1. L12 MgAg3 (Pm-3m): r2SCAN meta-GGA ΔH_f -0.13 eV/atom
2. B6 Ce4 Fe3 (R-3m, rhombohedral): r2SCAN+DMFT at 600 K with a fixed double counting and no 4f levels on trivalent Ce α(5000 nm) from DMFT 19.6 per μm, PM-phase bandgap E_g in the DMFT calculation of optical spectra 0.0 eV, DMFT optical spectral weight below 0.5 eV relative to band theory 85 %, 5000 nm optical reflectivity within DMFT 78 %, solar-weighted absorptance of a smooth, flat surface from dynamical mean-field theory 44.3 %
3. Ru1 Zr3 (I-42m, tetragonal), spin-orbit: if heavy: r2SCAN meta-GGA ω_ln 9.6 meV, defect-free London length λ_L calculated with r2SCAN, including the spin-orbit correction if any 167 nm, r2SCAN superconducting coherence length in the clean limit, including any spin-orbit correction 8 nm, relative spread of the superconducting gap over the Fermi surface (r2SCAN, with any SOC correction) 17 %, r2SCAN λ⟨ω²⟩ with spin-orbit correction where applied 200 meV²
4. N4 Ti4 V1 (I4/m, tetragonal): r2SCAN+DMFT at 600 K with no U on the anions, paramagnetic, from the conductivity under 0.5 eV plasma energy ħω_p from σ_1(ω) below 0.5 eV in dynamical mean-field theory 4.25 eV
5. SiNCl (Pca21): r2SCAN+D4 net magnetization 0.00 μ_B/atom
6. Al4 Cd1 S1 Sb4 (R3m, rhombohedral): strained cells' stresses (r2SCAN+rVV10) longitudinal elastic stiffness given to AMSET 96 GPa
7. C1 Sc3 (R-3m, rhombohedral): r2SCAN meta-GGA net magnetization 0.00 μ_B/atom
8. Nb8 Re1 (I4/mmm, tetragonal): Eliashberg theory (on r2SCAN's linear response, with PBEsol's spin-orbit correction) γ (r2SCAN, with SOC correction if any) 52.40 mJ/(mol K²), anisotropic Eliashberg Tc with the r2SCAN functional (incl. SOC correction, if any) 11.0 K, electron-phonon coupling constant λ 1.07, isotropic Eliashberg T_c (r2SCAN, SOC-corrected where applicable) 10.6 K, relative spread of the superconducting gap over the Fermi surface (r2SCAN, with any SOC correction) 33 %, defect-free London length λ_L calculated with r2SCAN, including the spin-orbit correction if any 44 nm
9. CuIn2AsTe2 (I-4m2): Boltzmann equation in r2SCAN+rVV10 wave-like tunneling fraction of the lattice thermal conductivity at room temperature from the Boltzmann transport equation with r2SCAN 0.90 %, ratio of maximum to minimum directional lattice thermal conductivity at room temperature from the Boltzmann transport equation with the r2SCAN functional 1.50, lowest directional κ_L at room temperature (r2SCAN, phonon BTE) 6.48 W/m·K, average phonon broadening relative to mode frequency at room temperature from the BTE with the r2SCAN functional 1.36 %, isotropically averaged lattice contribution to the thermal conductivity at room temperature (vdW-corrected r2SCAN) 8.7 W/m·K
10. B4 Cr3 (Immm, orthorhombic): r2SCAN meta-GGA largest site-resolved magnetic moment 1.49 μ_B, magnetization 0.00 T, magnitude of the spin polarization at the Fermi level 0.00 %, energy by which FM order is favored over the best competing order -30 meV per magnetic atom
11. I4 K1 La1 (P2/c, monoclinic): r2SCAN meta-GGA bulk modulus B_0 9 GPa
12. As1 Cd1 P1 (C2, monoclinic): r2SCAN+rVV10 bulk modulus B_0 51 GPa
13. Ta6GaC4 (Cmcm): r2SCAN meta-GGA mean atomic volume 12.8 Å^3/atom
14. MgSn2O3 (Cmcm): r2SCAN+rVV10 r2SCAN-BTE κ_l ∥ a at room temperature 2.27 W/m·K, lattice contribution to the thermal conductivity along b at room temperature (Boltzmann transport, r2SCAN meta-GGA) 6.37 W/m·K, c-axis lattice thermal conductivity at room temperature from the Boltzmann transport equation with r2SCAN 11.77 W/m·K, mean free path above which phonons carry half of the heat at room temperature (Boltzmann transport, r²SCAN) 33.1 nm, isotopically pure average lattice thermal conductivity at room temperature (r2SCAN, BTE) 6.92 W/m·K, four-phonon scattering fraction for heat-carrying modes at room temperature from the Boltzmann transport equation with r2SCAN 7.3 %
15. aluminum arsenide: HSE06 hybrid DFT largest eigenvalue of the κ_l tensor at room temperature (HSE06 + BTE) 98.08 W/m·K
16. LaBi7Ti6O24 (P1): HSE06 hybrid DFT net magnetization 0.00 μ_B/atom
17. Bi1 H1 Hf1 (P-6m2, hexagonal): optB86b-vdW calculated electronic band gap 0.15 eV
18. Ti1 W2 (Fmmm, orthorhombic): r2SCAN meta-GGA bulk modulus B_0 235 GPa
19. Cs1 F6 Fe1 Ni1 (Imma, orthorhombic): Boltzmann equation in the hybrid HSE06 off-diagonal share of the phonon thermal conductivity at room temperature calculated with HSE06 37.94 %, mode-averaged phonon linewidth normalized by frequency at room temperature with the HSE06 hybrid functional 5.2 %
20. Al1 Fe3 Tb2 (R-3m, rhombohedral): r2SCAN meta-GGA mean atomic volume 17.4 Å^3/atom
21. ordered Hg₀.₅Zn₀.₅Se₀.₅S₀.₅ (R3m, rhombohedral): r2SCAN meta-GGA calculated minimum direct band gap 0.60 eV
22. alpha-niobyl phosphate: an optimally tuned hybrid (PBE-based, with a spin-orbit correction) calculated E_g,dir − E_g,fund (OT hybrid functional) 0.24 eV
23. spinel mercury chromite: HSE06 with independent particles electronic dielectric constant ε_∞ (HSE06, IPA) 4.67, absorption coefficient α at λ = 193 nm from the HSE06 band structure 54.01 per μm
24. Au6 Ge1 Li5 (Immm, orthorhombic): r2SCAN meta-GGA net magnetization 0.00 μ_B/atom